{"compound": "CdP8Te", "space_group": "Pc", "method": "r²SCAN+rVV10", "formation enthalpy [eV atom⁻¹]": -0.09}
{"compound": "tetragonal H5V2Zr", "space_group": "I41/amd, tetragonal", "method": "DFT (r2SCAN)", "maximum magnetic moment on an individual atom [Bohr magnetons]": 0.11, "magnetization [T]": 0.07, "magnitude of the spin polarisation of the Fermi-level density of states [%]": 12, "ferromagnetic stabilization energy relative to the lowest competing magnetic order [meV per magnetic atom]": 1}
{"compound": "monoclinic lithium manganese dioxide", "space_group": "C2/c, monoclinic", "method": "a study of an altermagnet's splitting in HSE06 (with r²SCAN's k-mesh correction)", "remark": "from a coarse k-mesh", "average altermagnetic spin splitting (HSE06) [eV]": 0.155}
{"compound": "rhombohedral IrNbOs2", "space_group": "R-3m, rhombohedral", "system": "no spin", "method": "DFT (r2SCAN)", "density [g cm⁻³]": 18.58, "energy of cohesion [eV atom⁻¹]": 7.75, "density of states at the Fermi level [per eV per atom]": 0.73}
{"compound": "hexagonal AuBaP", "space_group": "P63/mmc, hexagonal", "method": "DFT (r2SCAN)", "cell volume per atom [Å3/atom]": 25.8}
{"compound": "tetragonal B2CRh2Th", "space_group": "I4/mmm, tetragonal", "method": "DFT (r2SCAN)", "cell volume per atom [Å3/atom]": 12.7}
{"compound": "monoclinic CuHfRbTe3", "space_group": "P21/m, monoclinic", "method": "r²SCAN+rVV10", "incompressibility [GPa]": 25}
{"compound": "tetragonal Al4NiSi2Zr2", "space_group": "I4/mmm, tetragonal", "method": "DFT (PBE)", "formation enthalpy [eV atom⁻¹]": -0.54}
{"compound": "cubic Cs4Na5Sb3", "space_group": "P-43m, cubic", "method": "r²SCAN+rVV10", "formation enthalpy [eV atom⁻¹]": -0.39}
{"compound": "rhombohedral AsLu3Se4Tl2", "space_group": "R-3m, rhombohedral", "method": "r²SCAN, on the structure from r²SCAN+rVV10, of the electrons alone", "r2SCAN refractive index": 2.933, "r2SCAN birefringence": 0.069}
{"compound": "tetragonal Ba2HfO4", "space_group": "I4/mmm, tetragonal", "method": "DFT (r2SCAN)", "cell volume per atom [Å3/atom]": 16.7}
{"compound": "rhombohedral K3O8Ru2", "space_group": "R-3m, rhombohedral", "method": "DFT (r2SCAN)", "formation enthalpy [eV atom⁻¹]": -1.38}
{"compound": "cubic MgNi2Pb", "space_group": "Fm-3m, cubic", "method": "DFT (r2SCAN)", "density [g cm⁻³]": 9.58, "decomposition energy (negative if stable) [meV atom⁻¹]": 143, "energy of cohesion [eV atom⁻¹]": 3.44, "density of states at the Fermi level [per eV per atom]": 0.52}
{"compound": "AgSrTeF", "space_group": "P4/nmm", "method": "r²SCAN+rVV10", "formation enthalpy [eV atom⁻¹]": -2.17}
{"compound": "trigonal AlLiP2S6", "space_group": "P312, trigonal", "method": "DFT (r2SCAN)", "formation enthalpy [eV atom⁻¹]": -0.74}
{"compound": "Mg3Sc2Si3O12", "space_group": "Ia-3d", "method": "DFT (r2SCAN)", "calculated E_g^dir [eV]": 5.49}
{"compound": "tetragonal CsI5Tl4", "space_group": "P4/mmm, tetragonal", "method": "rev-vdW-DF2", "cell volume per atom [Å3/atom]": 38.9}
{"compound": "tetragonal rubidium tetrafluoroaluminate", "space_group": "P4/mmm, tetragonal", "method": "hybrid DFT (HSE06)", "calculated E_g^dir [eV]": 9.83}
{"compound": "trigonal Cr5Fe3S12", "space_group": "P3, trigonal", "method": "DFT (r2SCAN)", "net magnetization [μB/atom]": 0.20}
{"compound": "hexagonal NiS2Ta", "space_group": "P63mc, hexagonal", "system": "no spin", "method": "DFT (r2SCAN)", "density [g cm⁻³]": 8.12, "energy of cohesion [eV atom⁻¹]": 5.55, "density of states at the Fermi level [per eV per atom]": 0.599}
{"compound": "CaY2I6", "space_group": "C2/m", "method": "DFT (r2SCAN)", "remark": "the magnetic order is undecided", "net magnetization [μB/atom]": 0.22}
{"compound": "trigonal Br2Mg4S3", "space_group": "P-3m1, trigonal", "method": "hybrid DFT (HSE06)", "calculated E_g^dir [eV]": 4.92}
{"compound": "triclinic CsNa3O4Si", "space_group": "P-1, triclinic", "method": "DFT (r2SCAN)", "density [g cm⁻³]": 3.63, "decomposition energy (negative if stable) [meV atom⁻¹]": 28, "energy of cohesion [eV atom⁻¹]": 4.43}
{"compound": "cubic LiS2W", "space_group": "F-43m, cubic", "method": "DFT (r2SCAN)", "net magnetization [μB/atom]": 0.00}
{"compound": "K3Cr2AgAs4", "space_group": "C2/m", "method": "DFT (r2SCAN)", "maximum magnetic moment on an individual atom [Bohr magnetons]": 3.31, "magnetization [T]": 0.00, "ferromagnetic stabilization energy relative to the lowest competing magnetic order [meV per magnetic atom]": -164}
{"compound": "tetragonal ordered Mg0.5Zn0.5Po", "space_group": "P-4m2, tetragonal", "method": "DFT (r2SCAN)", "net magnetization [μB/atom]": 0.00}
{"compound": "FeTiO3Br", "space_group": "Pmm2", "method": "r²SCAN+U+rVV10", "density [g cm⁻³]": 4.40, "decomposition energy (negative if stable) [meV atom⁻¹]": 114}
{"compound": "monoclinic Ag5Cs4O10", "space_group": "P2/m, monoclinic", "method": "DFT (r2SCAN)", "formation enthalpy [eV atom⁻¹]": -0.61}
{"compound": "V3Mo3SnSi", "space_group": "R3", "method": "DFT (PBE)", "net magnetization [μB/atom]": 0.00}
{"compound": "cubic CoFeRhSi", "space_group": "F-43m, cubic", "method": "DFT (r2SCAN)", "maximum magnetic moment on an individual atom [Bohr magnetons]": 3.23, "magnetization [T]": 1.34, "magnitude of the spin polarisation of the Fermi-level density of states [%]": 53, "ferromagnetic stabilization energy relative to the lowest competing magnetic order [meV per magnetic atom]": 43}
{"compound": "tetragonal BaMnNiP2", "space_group": "P4/nmm, tetragonal", "method": "DFT (r2SCAN)", "density [g cm⁻³]": 5.24, "decomposition energy (negative if stable) [meV atom⁻¹]": 8, "energy of cohesion [eV atom⁻¹]": 4.30, "density of states at the Fermi level [per eV per atom]": 0.40}
{"compound": "hexagonal CoNRe2", "space_group": "P-6m2, hexagonal", "method": "DFT (r2SCAN)", "density [g cm⁻³]": 16.21, "decomposition energy (negative if stable) [meV atom⁻¹]": 243, "energy of cohesion [eV atom⁻¹]": 5.98, "density of states at the Fermi level [per eV per atom]": 0.59}